Computed values

Ni3Ga2Sb2 (space group C2/m), -1.5% uniaxial strain along [100]
functional: DFT-PBE
unit-cell edge length a: 12.09 Å
lattice parameter b: 3.846 Å
length of lattice vector c: 5.708 Å
mass density: 7.733 g/cm^3
mean nearest-neighbour distance: 2.436 Å
shortest center-to-vertex distance in the Ga coordination polyhedron: 2.406 Å

barium nickel gallium fluoride Ba2NiGaF9 (space group No. 4)
functional: PBE+U
maximum spin magnetic moment on a single atom: 1.830 μ_B

zinc tin oxide ZnSnO2 (space group No. 99), under an applied pressure of 1.5 GPa
functional: rev-vdW-DF2
unit-cell edge length a: 3.867 Å
length of lattice vector c: 4.314 Å
mass density: 5.562 g/cm^3
mean nearest-neighbour distance: 2.068 Å
shortest center-to-vertex distance in the Zn coordination polyhedron: 2.014 Å
longest Zn–X distance (X = first-shell neighbor): 2.014 Å

Mg2In2O5 (space group P63/mmc)
functional: DFT (r2SCAN)
cell volume per atom: 13 Å³ per atom